Crystal	Space group	Theory	Bulk modulus K [GPa]
Nb-V-W-Mo compound Nb$_2$VW$_2$Mo$_4$	#12	DFT-r2SCAN	250
Ti-V-Fe compound Ti$_4$VFe$_5$	#123	DFT-r2SCAN	89
Pd-Bi compound Pd$_5$Bi$_4$	#12	DFT-r2SCAN	107
K$_2$La$_2$O(BO$_3$)$_2$	#14	DFT-r2SCAN	81
mercury cadmium selenide HgCd$_3$Se$_4$	#215	r2SCAN+rVV10	54
tungsten iridium boride WIrB$_4$	#187	DFT-r2SCAN	316
Y2Rh3Cu	R-3m	DFT-r2SCAN	148
iron platinum indium oxide FePtInO$_6$	#102	r2SCAN+U	182
Ti-Ru-Cu compound Ti$_4$Ru$_3$Cu	#47	DFT-r2SCAN	204
Nd2Pt2O7	Fd-3m	DFT-r2SCAN	202
Sr$_2$GeS$_4$	#11	r2SCAN+rVV10	40
Ba-Pt-Cu compound Ba$_4$PtCu$_3$	#25	DFT-r2SCAN	20
CaMg2As2	P-3m1	DFT-r2SCAN	55
Zr$_4$InC$_2$S	#187	DFT-r2SCAN	144
rhodium zirconium silicide Rh$_2$ZrSi	#63	DFT-r2SCAN	211
anti-Ruddlesden-Popper Sr$_4$Sb$_2$O	#139	r2SCAN+rVV10	47
Y-Ni-Pd compound Y$_2$Ni$_2$Pd	#71	DFT-r2SCAN	104
mercury cadmium sulfide HgCdS$_2$	#33	r2SCAN+rVV10	62
calcium yttrium vanadium oxide Ca$_3$YV$_4$O$_{12}$	#6	r2SCAN+U	194
C$_{11}$H$_{12}$FIN$_4$O$_3$	#1	r2SCAN+rVV10	15
Sc-In compound Sc$_5$In	#65	DFT-r2SCAN	62
Bi3Te4	Cmmm	r2SCAN+rVV10	39
Mg-Pd compound MgPd$_3$	#139	DFT-r2SCAN	143
zirconium nickel silicide ZrNi$_2$Si$_2$	#139	DFT-r2SCAN	184